hexagonal ZnO (P63mc) with La substituting for 2.78% of the Zn atoms (1.2×10²¹ cm⁻³), periodic charge-neutral doping, pristine r2SCAN lattice constants, SOC not included by r²SCAN (remark: the same calculation in HSE06 missed its lab check) => E_F − E_V 2.469 eV, absorption-edge blueshift 1.373 eV, electron optical mass 0.473 m_e, plasma energy E_p without background dielectric screening 1.85 eV
Si-doped InAs (F-43m, 5.6×10²⁰ cm⁻³, 3.12% of In sites substituted), regular array of uncharged dopant atoms, r2SCAN+rVV10-optimized cell of the undoped host, spin-orbit effects omitted by LAK on r2SCAN geometries (remark: the same calculation in HSE06 missed its lab check; the Fermi level is uncertain; the sampled k-points may miss some valleys) => E_F − E_V 1.692 eV, absorption-edge blueshift 1.211 eV
SnO2 (space group P42/mnm) with 1.56% of the O atoms replaced by H (8.6×10²⁰ cm⁻³), periodic charge-neutral doping, pristine r2SCAN lattice constants, SOC not included by LAK on r2SCAN geometries (remark: the same calculation in HSE06 missed its lab check; the Fermi level is uncertain) => E_F − E_V 3.264 eV, absorption-edge blueshift 1.236 eV
Ge:As (Fd-3m, [As] = 2.0×10²⁰ cm⁻³, 0.463% of Ge sites), periodic neutral impurities, r2SCAN lattice of the undoped host, spin-orbit coupling neglected, conduction band minimum taken at the L point by r²SCAN (remark: the same calculation in HSE06 missed its lab check; the sampled k-points may miss some valleys) => E_F − E_V 0.632 eV, absorption-edge blueshift 0.273 eV, electron optical mass 0.139 m_e, plasma energy E_p without background dielectric screening 1.42 eV
3C-SiC (F-43m) at a substitutional P doping level of 4.5×10²⁰/cm³ (0.926% of C sites), periodic charge-neutral doping, pristine r2SCAN lattice constants, SOC not included by LAK on r2SCAN geometries (remark: the same calculation in HSE06 missed its lab check) => E_F − E_V 2.364 eV, electron optical mass 0.336 m_e, plasma energy E_p without background dielectric screening 1.36 eV
Sb-doped ZnO (P63mc, 1.39% of Zn sites substituted, 5.9×10²⁰ cm⁻³), neutral dopants in a periodic supercell, lattice constants fixed at the undoped r2SCAN values, 3m site symmetry, without SOC by TASK on r2SCAN geometries (remark: the same calculation in HSE06 missed its lab check; another form is close in energy, and other methods may prefer it) => E_F − E_V 2.910 eV, absorption-edge blueshift 0.937 eV, electron optical mass 0.432 m_e, plasma energy E_p without background dielectric screening 1.37 eV
Ge:Sb (Fd-3m, [Sb] = 6.8×10²⁰ cm⁻³, 1.56% of Ge sites), periodic neutral impurities, r2SCAN lattice of the undoped host, spin-orbit coupling neglected, conduction band minimum taken at the L point by r²SCAN (remark: the same calculation in HSE06 missed its lab check; the sampled k-points may miss some valleys) => E_F − E_V 0.856 eV, absorption-edge blueshift 0.502 eV, electron optical mass 0.167 m_e, plasma energy E_p without background dielectric screening 2.37 eV
Nb-doped ZnO (P63mc, 2.08% of Zn sites substituted, 8.8×10²⁰ cm⁻³), periodic array of neutral dopants, at the undoped r2SCAN lattice, site symmetry m, no spin-orbit coupling by LAK on r2SCAN geometries (remark: the same calculation in HSE06 missed its lab check; another form is close in energy, and other methods may prefer it; the Fermi level is uncertain) => E_F − E_V 2.871 eV, absorption-edge blueshift 1.585 eV
Si:Sb (Fd-3m, [Sb] = 9.2×10²⁰ cm⁻³, 1.85% of Si sites), periodic charge-neutral doping, pristine r2SCAN lattice constants, SOC not included by r²SCAN (remark: the same calculation in HSE06 missed its lab check) => E_F − E_V 1.020 eV, electron optical mass 0.364 m_e, plasma energy E_p without background dielectric screening 1.87 eV
crystalline InGaZnO4 (R3m) at a substitutional Sn doping level of 3.1×10²¹/cm³ (In-site fraction 25%), gallium and zinc occupying different crystal layers, neutral dopant superlattice, r2SCAN cell parameters of the undoped host, SOC excluded by HSE06 on r2SCAN geometries (remark: this method missed its lab check; the Fermi level is uncertain) => E_F − E_V 4.546 eV, absorption-edge blueshift 1.557 eV
H-doped β-Ga2O3 (C2/m, 1.67% of O sites substituted, 9.5×10²⁰ cm⁻³), neutral dopants periodically arranged on C_s sites adjoining 3 Ga (including 1 tetrahedral), undoped lattice constants from r2SCAN, SOC omitted by TASK on r2SCAN geometries (remark: the same calculation in HSE06 missed its lab check; another form is close in energy, and other methods may prefer it; the Fermi level is uncertain) => E_F − E_V 4.923 eV, absorption-edge blueshift 0.876 eV
Ge-doped ZnO (P63mc, 1.39% of Zn sites substituted, 5.9×10²⁰ cm⁻³), periodic charge-neutral doping, pristine r2SCAN lattice constants, SOC not included by LAK on r2SCAN geometries (remark: the same calculation in HSE06 missed its lab check) => E_F − E_V 2.568 eV, absorption-edge blueshift 1.243 eV, electron optical mass 0.470 m_e, plasma energy E_p without background dielectric screening 1.86 eV
GaN (P63mc) with O on 2.08% of the N sites (9.2×10²⁰ cm⁻³), periodic array of neutral dopants, at the undoped r2SCAN lattice, no spin-orbit coupling by TASK on r2SCAN geometries (remark: the same calculation in HSE06 missed its lab check) => E_F − E_V 4.002 eV, absorption-edge blueshift 1.181 eV, electron optical mass 0.412 m_e, plasma energy E_p without background dielectric screening 1.75 eV
Sb-doped SiGe (F-43m, 2.2×10²⁰ cm⁻³, 0.926% of Ge sites substituted), ordered alloy, periodic dopants in charge state q = 0, undoped lattice parameters from r2SCAN, w/o SOC by LAK on r2SCAN geometries (remark: the same calculation in HSE06 missed its lab check) => E_F − E_V 1.204 eV, electron optical mass 0.342 m_e, plasma energy E_p without background dielectric screening 0.936 eV
hexagonal GaN (P63mc) with Ge substituting for 6.25% of the Ga atoms (2.7×10²¹ cm⁻³), periodic charge-neutral doping, pristine r2SCAN lattice constants, SOC not included by LAK on r2SCAN geometries (remark: the same calculation in HSE06 missed its lab check; the Fermi level is uncertain) => E_F − E_V 4.344 eV, absorption-edge blueshift 1.961 eV
Ge (Fd-3m) with Bi on 0.463% of the Ge sites (2.0×10²⁰ cm⁻³), periodic array of neutral dopants, at the undoped r2SCAN lattice, no spin-orbit coupling, conduction band edge taken at L by LAK on r2SCAN geometries (remark: the same calculation in HSE06 missed its lab check; the sampled k-points may miss some valleys) => E_F − E_V 0.911 eV, absorption-edge blueshift 0.132 eV, electron optical mass 0.161 m_e, plasma energy E_p without background dielectric screening 1.32 eV